Calculated properties

compound	symmetry	case	functional	remark	result
baddeleyite-type hafnium oxide	-	aluminum-zirconium pair (Al$_\text{Hf}$–Zr$_\text{Hf}$), charge 0, spin 1/2, about C1 symmetry, nucleus: O with 3 Hf at 2.04 to 2.17 Å, 2.74 Å from the atom with the most spin	HSE06 hybrid DFT	a lower, rearranged state exists	isotropic ¹⁷O hyperfine coupling a -8.88 MHz; axial ¹⁷O hyperfine coupling b (A∥ = a + 2b) -7.09 MHz; quadrupole coupling eQVzz/h of ¹⁷O 1.24 MHz; field-gradient asymmetry η 0.76; net spin on the atom (in its Voronoi cell) 0.039 electrons; net s spin on the atom (in its PAW sphere) 0.001 electrons
monoclinic zirconia	P2$_{1}$/c, #14	germanium-yttrium pair (Ge$_\text{Zr}$–Y$_\text{Zr}$), charge 0, spin 1/2, about C1 symmetry, nucleus: O with 1 Ge at 1.87 Å, 1 Zr at 2.19 Å and 1 Y at 2.59 Å, 2.2 Å from the atom with the most spin	PBEsol on HSE06 geometries	a lower, rearranged state exists	isotropic ¹⁷O hyperfine coupling a -33.6 MHz; axial ¹⁷O hyperfine coupling b (A∥ = a + 2b) -62.3 MHz; quadrupole coupling eQVzz/h of ¹⁷O 7.34 MHz; net spin on the atom (in its Voronoi cell) 0.407 electrons
sapphire (alumina)	-	chlorine-hafnium pair (Cl$_\text{O}$–Hf$_\text{Al}$), charge +1, spin 1/2, about C1 symmetry, nucleus: O with 3 Al at 1.85 to 2.05 Å and 1 Hf at 2.18 Å, 2.18 Å from the atom with the most spin	HSE06 hybrid DFT	-	isotropic ¹⁷O hyperfine coupling a -3.70 MHz; axial ¹⁷O hyperfine coupling b (A∥ = a + 2b) -3.84 MHz; quadrupole coupling eQVzz/h of ¹⁷O 2.27 MHz; field-gradient asymmetry η 0.85; net spin on the atom (in its Voronoi cell) 0.043 electrons; net p spin on the atom (in its PAW sphere) 0.008 electrons